Ca2Pd2Ga in C2/c, (010) surface, 11.3 Å film | MACE-MPA-0 (machine-learned potential) | surface energy σ 0.86 J m-2
Nb2VWC3 in R3m, (11-20) surface, 7.7 Å film | BEEF-vdW (remark: doubtful: it includes the strain energy of another functional's geometry) | surface energy σ 2.94 J m-2
rhombohedral ordered Cd0.4Hg0.6S0.4Te0.6(11-20) surface in R3m, No. 160, 8.8 Å thick film | HISS (remark: doubtful: it includes the strain energy of another functional's geometry) | surface energy σ 0.15 J m-2
monoclinic Mg6Pt5Ag(001) surface in P2/m, No. 10, 6.8 Å thick film | HSE06 (remark: doubtful: it includes the strain energy of another functional's geometry) | surface energy σ 1.25 J m-2
monoclinic WP4(001) surface in C2/c, No. 15, 8.1 Å thick film | rMS-RPBEl (remark: doubtful: it includes the strain energy of another functional's geometry) | surface energy σ 0.99 J m-2
tetragonal Y2SiS(101) surface in I4_1/amd, No. 141, 10.1 Å thick film | r²SCAN | surface energy σ 1.32 J m-2
orthorhombic CuFe2S3(010) surface in Pnma, No. 62, 14.4 Å thick film | HSE06 (remark: doubtful: it includes the strain energy of another functional's geometry) | surface energy σ 0.11 J m-2
monoclinic Y2PbTe4(001) surface in C2/m, No. 12, 20.4 Å thick film | LDA (remark: doubtful: it includes the strain energy of another functional's geometry) | surface energy σ 0.70 J m-2
tetragonal LaZnRhGe2(100) surface in I-4m2, No. 119, 4.2 Å thick film | HSE06 (remark: doubtful: it includes the strain energy of another functional's geometry) | surface energy σ 1.21 J m-2
CaSc4Ga5 in P4/mmm, (101) surface, 9.9 Å film | r2SCAN+D3(BJ)-ATM+SOC | surface energy σ 1.54 J m-2
monoclinic Cu2HfS3(100) surface in P2_1/m, No. 11, 12.1 Å thick film | rev-vdW-DF2 (remark: doubtful: it includes the strain energy of another functional's geometry) | surface energy σ 0.43 J m-2
orthorhombic PtAu3(110) surface in Pmmm, No. 47, 4.6 Å thick film | TM (remark: doubtful: it includes the strain energy of another functional's geometry) | surface energy σ 1.47 J m-2
rhombohedral Ti7Sn4(10-11) surface in R-3m, No. 166, 14.3 Å thick film | LDA (remark: doubtful: it includes the strain energy of another functional's geometry) | surface energy σ 1.85 J m-2
orthorhombic ZrMoO4(100) surface in Cmmm, No. 65, 13.4 Å thick film | PBEsol | surface energy σ 1.05 J m-2
tetragonal YNiCuSi2(100) surface in I-4m2, No. 119, 9.8 Å thick film | HSE06 (remark: doubtful: it includes the strain energy of another functional's geometry) | surface energy σ 1.89 J m-2
trigonal Ca3Mg4Y2(11-20) surface in P-3m1, No. 164, 11.0 Å thick film | HSE06 (remark: doubtful: it includes the strain energy of another functional's geometry) | surface energy σ 0.73 J m-2
tetragonal Pb4CdS5(100) surface in I4/m, No. 87, 9.2 Å thick film | PBEsol | surface energy σ 0.39 J m-2
cubic MgPtIn(110) surface in F-43m, No. 216, 8.9 Å thick film | r2SCAN+SOC (remark: doubtful: it includes the strain energy of another functional's geometry) | surface energy σ 0.99 J m-2
cotunnite PbCl2(001) surface, 14.9 Å thick film | PET-OMAD-S (machine-learned potential) | surface energy σ 0.30 J m-2
orthorhombic Ba2TaAs3(100) surface in Cmcm, No. 63, 19.2 Å thick film | PBEsol | surface energy σ 0.59 J m-2
monoclinic Sc6Ge2PTe3(010) surface in C2/m, No. 12, 11.8 Å thick film | LDA (remark: doubtful: it includes the strain energy of another functional's geometry) | surface energy σ 1.37 J m-2
monoclinic InGa4NAs4(010) surface in Cm, No. 8, 7.8 Å thick film | vdW-DF3-opt1 (remark: doubtful: it includes the strain energy of another functional's geometry) | surface energy σ 0.59 J m-2
tetragonal Pb3Sn2SSe4(100) surface in I4/mmm, No. 139, 6.4 Å thick film | PBEsol | surface energy σ 0.55 J m-2
FeCo4Ni in P3m1, (11-20) surface, 6.1 Å film | HSE12 (remark: doubtful: it includes the strain energy of another functional's geometry) | surface energy σ 0.84 J m-2
Cs2TiF6 in Fm-3m, (110) surface, 12.7 Å film | r²SCAN | surface energy σ 0.15 J m-2
hexagonal MgCuP(11-20) surface in P6_3mc, No. 186, 3.9 Å thick film | HSE12s (remark: doubtful: it includes the strain energy of another functional's geometry) | surface energy σ 1.00 J m-2
orthorhombic PtTe5(100) surface in Cmmm, No. 65, 6.2 Å thick film | PBEsol | surface energy σ 0.55 J m-2
CrB in Cmcm, (100) surface, 8.7 Å film | OFR2 (remark: doubtful: it includes the strain energy of another functional's geometry) | surface energy σ 4.29 J m-2
orthorhombic K2CuVS4(100) surface in Fddd, No. 70, 5.3 Å thick film | HSE06 (remark: doubtful: it includes the strain energy of another functional's geometry) | surface energy σ 0.72 J m-2
tetragonal CaBi(110) surface in P4/mmm, No. 123, 7.9 Å thick film | WC (remark: doubtful: it includes the strain energy of another functional's geometry) | surface energy σ 0.55 J m-2
tetragonal Ta2Mn(001) surface in I4/mmm, No. 139, 9.7 Å thick film | HSE03 (remark: doubtful: it includes the strain energy of another functional's geometry) | surface energy σ 3.35 J m-2
double perovskite LiLa2SbO6(010) surface, 8.6 Å thick film | r²SCAN | surface energy σ 1.24 J m-2